We ran EAM (force field) on a Cu2TiZr(110) slab (P4/mmm, #123) (6.7-Å-thick slab) and found that its surface energy is 1.9 J m⁻².

When a plumbous bromide(100) slab (P4_2/mnm, #136) (14.1-Å-thick slab) is calculated with DFT-PBEsol, the surface energy is 0.1 J m⁻².

When a Mo2W(100) slab (Fmmm, #69) (4.7-Å-thick slab) is calculated with DFT-PBEsol, the surface energy is 4.0 J m⁻².

We ran vdW-DF-C09 on the (100) surface of VSnO4 (Cmmm) (6.5 Å film) (remark: doubtful: it includes the strain energy of another functional's geometry) and found that its surface energy is 1.1 J m⁻².

We ran DFT (LDA) on a HfSi2Ti(010) slab (P2_1/m, #11) (7.3-Å-thick slab) and found that its surface energy is 2.2 J m⁻².

When a GaN3Sc2(10-10) slab (P-3m1, #164) (10.9-Å-thick slab) is calculated with PET-OMAD-S (machine-learned potential), the surface energy is 2.8 J m⁻².

We ran PET-MAD-S 1.6+D3(BJ) (machine-learned potential) on an alpha-gallium mononitride(10-10) slab (11.2-Å-thick slab) and found that its surface energy is 2.1 J m⁻².

When an AgPd2Sn2(11-20) slab (P3m1, #156) (4.4-Å-thick slab) is calculated with PET-OMat-S (machine-learned potential), the surface energy is 0.7 J m⁻².

We ran vdW-DF-cx on a copper indium oxide(11-20) slab (R3m, #160) (5.2-Å-thick slab) and found that its surface energy is 1.0 J m⁻².

When the (001) surface of IrSn4 (Ccce) (9.5 Å film) is calculated with PET-OMat-S (machine-learned potential), the surface energy is 0.7 J m⁻².

We ran DFT-PBE on an orthorhombic perovskite strontium tin oxide(100) slab (Pnma, #62) (5.8-Å-thick slab) and found that its surface energy is 0.9 J m⁻².

We ran DFT (LDA) on the (100) surface of ZrPtSi2 (Pmn21) (8.1 Å film) (remark: doubtful: it includes the strain energy of another functional's geometry) and found that its surface energy is 1.5 J m⁻².

We ran PET-OMat-S (machine-learned potential) on a MoRu(11-20) slab (R-3m, #166) (9.7-Å-thick slab) and found that its surface energy is 2.5 J m⁻².

We ran DFT-PBE on the (110) surface of LaH3 (Fm-3m) (11.8 Å film) and found that its surface energy is 0.7 J m⁻².

We ran PET-OMat-S (machine-learned potential) on the (111) surface of CeAl3 (Pm-3m) (5.0 Å film) and found that its surface energy is 0.9 J m⁻².

When a M-type yttrium orthotantalate(010) slab (11.1-Å-thick slab) is calculated with DFT-PBEsol (remark: doubtful: it includes the strain energy of another functional's geometry), the surface energy is 1.6 J m⁻².

When a face-centered cubic palladium(111) slab (9.1-Å-thick slab) is calculated with DFT-PBEsol (remark: doubtful: it includes the strain energy of another functional's geometry), the surface energy is 1.7 J m⁻². Measurements on Pd (fcc, Fm-3m) find a mean surface energy of 2.1 J/m².

We ran DFT-PBEsol on the (100) surface of LiNiO2 (C2/m) (7.1 Å film) and found that its surface energy is 1.2 J m⁻².

When a HfS4Sn(010) slab (Pc, #7) (6.3-Å-thick slab) is calculated with MACE-MPA-0 (machine-learned potential), the surface energy is 0.3 J m⁻².

We ran WC on a C54 titanium disilicide(100) slab (4.8-Å-thick slab) (remark: doubtful: it includes the strain energy of another functional's geometry) and found that its surface energy is 2.2 J m⁻².

We ran DFT-PBE on an AsIn3Sb2(010) slab (Imm2, #44) (13.8-Å-thick slab) and found that its surface energy is 0.4 J m⁻².

We ran DFT-PBEsol on a Mg2Si2Zn(001) slab (P2/c, #13) (16.7-Å-thick slab) and found that its surface energy is 0.8 J m⁻².

We ran DFT-PBEsol on a copper monoxide(101) slab (P4_2/mmc, #131) (5.1-Å-thick slab) and found that its surface energy is 0.6 J m⁻².

When the (100) surface of Ge2SiC (Pmn21) (7.7 Å film) is calculated with DFT-PBEsol, the surface energy is 1.4 J m⁻².